Computed values

Task: estimate the r2SCAN+rVV10//rev-vdW-DF2 result for the reaction Zr(C2H5)I3* → Zr(C2H4)I3* + H* on Al-terminated D023-ZrAl3(110) (remark: the same calculation in rev-vdW-DF2 missed its lab check; the barrier may be too low, as DFT didn't follow the whole path).
Answer: intrinsic activation energy of the surface step, from the adsorbed reactant 0.70 eV

Task: estimate the HSE06 hybrid DFT result for a Si dangling bond (backed by two Si and one O) with added S near the interface of HfO2 on Si(001) (0.5 Å into the Si from interface 1, the upper (001) face of Si against HfO2) (remark: one site in one model; the passivant also bonds to other atoms).
Answer: net spin moment of the cell at charge -1 0.00 μ_B, distance from the S atom to its nearest bonded neighbor, Si, in the -1 charge state 2.086 Å and IAO-based partial atomic charge on S at total charge -1 -0.57 e